formula, symmetry, case, theory, remark, result
CuPbAsO4, P-1, "(010) surface, 11.4 Å film", HISS+SOC, -, "calculated direct gap E_g,dir 3.731 eV"
Hg₃Se₂Te, Cc, "Cl substitutional on Te, 1 of 6 replaced", r2SCAN+D4, doubtful: it includes the strain energy of another functional's geometry, ΔE_sub -0.39 eV